First-principles data

Q: What does TM give for the (11-20) face of ZnAlSbTe (R3m) (t_film = 4.3 Å) (remark: doubtful: it includes the strain energy of another functional's geometry)?
A: The surface energy is 0.45 J/m2.

Task: estimate the PBEsol result for the (100) face of Cd5Se2Te3 (Imm2) (t_film = 4.5 Å).
Answer: surface energy 0.25 J/m2

Task: estimate the MEAM (force field) result for the (11-20) face of intermetallic MnFe2Ni (P-6m2) (t_film = 3.7 Å).
Answer: surface energy 2.04 J/m2

Task: estimate the LDA result for the (010) face of GaAlTe3 (gallium aluminum telluride) (Cc) (t_film = 12.6 Å) (remark: doubtful: it includes the strain energy of another functional's geometry).
Answer: surface energy 0.47 J/m2

Task: estimate the r²SCAN result for the (11-20) face of ZrNb3C3 (zirconium niobium carbide) (R3m) (t_film = 6.3 Å).
Answer: surface energy 2.95 J/m2

Q: What does HSE06 give for the (11-20) face of intermetallic Ni3Cu (R-3m) (t_film = 4.9 Å) (remark: doubtful: it includes the strain energy of another functional's geometry)?
A: The surface energy is 1.84 J/m2.

Task: estimate the PET-OMat-S (machine-learned potential) result for the (100) face of SrPd2Ge2 (strontium palladium germanide) (I4/mmm) (t_film = 4.4 Å).
Answer: surface energy 0.73 J/m2

Q: What does PET-OMat-S (machine-learned potential) give for the (110) face of intermetallic Ti3Ir2Pd (P4/mmm) (t_film = 8.1 Å)?
A: The surface energy is 1.83 J/m2.

Task: estimate the r²SCAN result for the (11-20) surface of HfNb2WN4 (P-6m2) (5.9 Å film).
Answer: surface energy 2.26 J/m2

Task: estimate the PET-MAD-S 1.6 (machine-learned potential) result for the (001) face of intermetallic Ir8Pd (I4/mmm) (t_film = 7.7 Å).
Answer: surface energy 2.86 J/m2

Task: estimate the HSE06 result for the (001) surface of Au3In (Pmmn) (10.3 Å film) (remark: doubtful: it includes the strain energy of another functional's geometry).
Answer: surface energy 0.68 J/m2

Q: What does r²SCAN give for the (11-20) face of InAlSe2 (indium aluminum selenide) (R3m) (t_film = 3.7 Å)?
A: The surface energy is 0.09 J/m2.

Q: What does r2SCAN+D4 give for the (11-20) surface of Cu2Al3 (P-3m1) (4.1 Å film)?
A: The surface energy is 1.30 J/m2.

Q: What does r2SCAN+D4 give for the (010) surface of Ag5Al (Cmmm) (12.1 Å film)?
A: The surface energy is 1.26 J/m2.

Q: What does PBEsol give for the (10-10) face of Y3As2Bi (P-3m1) (t_film = 10.7 Å)?
A: The surface energy is 1.63 J/m2.

Task: estimate the PBEsol result for the (11-20) surface of Sr2AuAl (R3m) (9.0 Å film).
Answer: surface energy 0.69 J/m2